Computed values

Formula, Symmetry, Case, Method, Remark, Energy of substitution [eV]
PtPd2Au, "C2/m, monoclinic", "Ag_Au, 1 of 9 replaced", DFT (r2SCAN), -, -0.10
Rb2NaHgF6, "Fm-3m, cubic", "Ag_Hg, 1 of 4 replaced", DFT-PBEsol, -, 0.20
Pd2Au3Cu, C2/m, "Co substituting for Pd (site 1 of 3), 1 in 12", vdW-DF-cx, doubtful: it includes the strain energy of another functional's geometry, 1.12
C15 TiCo2, "Fd-3m, cubic", "Pt_Co, 1 of 16 replaced", hybrid DFT (HSE06), -, -1.44
monoclinic Pt3Si, -, "Sn_Si, 1 of 8 replaced", hybrid DFT (HSE06), -, 1.21
Hg3ZnS2Se2, "Pmm2, orthorhombic", "Br_Se, 1 of 8 replaced", DFT (LDA), doubtful, -0.20
Sn2TiO4, "P4_2/mbc, tetragonal", "Zr_Sn, 1 of 8 replaced", MACE-MPA-0 (machine-learned potential), -, -2.53
Ni4AgIn, "F-43m, cubic", "Au_Ni, 1 of 16 replaced", BEEF-vdW, not the ground state; doubtful: it includes the strain energy of another functional's geometry, 0.34
Ca2Ru3CoB4, "P-4m2, tetragonal", "Pd_Ru (site 3 of 3), 1 of 12 replaced", PET-OMAD-S (machine-learned potential), -, -0.27
Ag2TeS2Se, "Cc, monoclinic", "Bi_Te, 1 of 8 replaced", DFT (LDA), doubtful: it includes the strain energy of another functional's geometry, -0.79
beta-InSe, -, "Ti_In, 1 of 16 replaced", MACE-MPA-0+D3(BJ) (machine-learned potential), -, 0.10
RuCo2Ni2Al5, "Cm, monoclinic", "Ag_Co (14-fold site), 1 of 6 replaced", DFT (r2SCAN), doubtful: it includes the strain energy of another functional's geometry, 1.47